Within optB86b-vdW, a neutral indium antisite on the antimony site (site 4 of 5) in In7P2Sb5 (Cm, No. 8) (42-atom supercell, referenced to the pure elements) (remark: doubtful: it includes the strain energy of another functional's geometry) is found to have a formation energy of 1.26 eV.
A neutral interstitial nitrogen atom in Pd2AgB (R3m, No. 160) (28 atoms per supercell) was studied in GGA-PBEsol, where its density of states within about 0.4 eV of the Fermi level equals 0.254 states/eV per atom.